Simulation summary

| compound | space group | method | result | measured |
|---|---|---|---|---|
| V4NiB4 | Immm, No. 71 | PBEsol | ρ 6.21 g/cm³; energy relative to the most stable decomposition products 58 meV/atom; total DOS at the Fermi energy 0.68 per eV per atom | - |
| Sc3P2S | Immm, No. 71 | r2SCAN | ρ 3.44 g/cm³; energy relative to the most stable decomposition products -7 meV/atom; E_coh 5.53 eV atom⁻¹; total DOS at the Fermi energy 0.27 per eV per atom | - |
| ScZrN2 | P4/mmm, No. 123 | PBEsol | ρ 5.94 g/cm³; energy relative to the most stable decomposition products 23 meV/atom; total DOS at the Fermi energy 0.21 per eV per atom | - |
| alpha-quartz GeO2 | P3121 | r2SCAN | ρ 4.26 g/cm³; energy relative to the most stable decomposition products 58 meV/atom; E_coh 4.95 eV atom⁻¹ | density = 4.228 g/cm³ (α-quartz type, 298 K), cohesive energy = 4.9094 eV per atom (hexagonal, 0 K) |